First-principles data

Formula & Space group & Case & Method & Remark & Result \\
\hline
BaCu$_{2}$InSe$_{3}$S & Cm, No. 8 & - & r2SCAN meta-GGA & - & density of states within about 0.4 eV of the Fermi level 0.328 states/eV per atom; energy of mixing from BaCu2InS4 and BaCu2InSe4 in the I-42m structure 4.131 meV/atom \\
In4P2AsSb & P3m1 & (11-20) surface, 8.6 Å film & HSE06 hybrid DFT & - & electron affinity 3.7 eV \\
pyrite-type PdSe$_{2}$ & - & - & DFT (PBEsol) & doubtful: differences from other cells or methods may come from unequal k-meshes, smearings or other settings & bulk modulus 97 GPa \\
Te & P2$_{1}$2$_{1}$2$_{1}$, No. 19 & substitutional antimony atom (site 2 of 4), 1 in 32 & r2SCAN meta-GGA & - & substitution energy 0.5 eV \\